First-principles data

Task: estimate the transition-state theory with Eckart tunneling on PBE0-D3(BJ)//ωB97X-D3(BJ) result for Sc(N(CH3)2)3 + SiH4 → Sc(N(CH3)2)2(SiH3) + HN(CH3)2 (silylation, gas phase) (remark: not checked against measurements).
Answer: base-10 logarithm of the limiting high-pressure rate constant k_∞ in cm³ molecule⁻¹ s⁻¹ at 100 °C -18.3, base-10 logarithm of the limiting high-pressure rate constant k_∞ in cm³ molecule⁻¹ s⁻¹ at 200 °C -16.1, base-10 logarithm of the limiting high-pressure rate constant k_∞ in cm³ molecule⁻¹ s⁻¹ at 300 °C -15.2 and base-10 logarithm of the limiting high-pressure rate constant k_∞ in cm³ molecule⁻¹ s⁻¹ at 400 °C -14.6